We ran LAK on r2SCAN geometries on an O atom (bonded to 1 Ga and 3 Zn; 3.21 Å from the defect) at an O vacancy (charge 0; the missing O was bonded to 2 In, 1 Ga and 1 Zn; nearest metals Ga at 1.5 Å, Zn at 1.8 Å, In at 2.0 Å, In at 2.5 Å and Zn at 3.3 Å) in amorphous InGaZnO4 (cooled at 3 K/ps) (remark: such values missed their lab check; a learned potential made the glass) and found that its C_Q (e²qQ/h) of ¹⁷O is 2.50 MHz.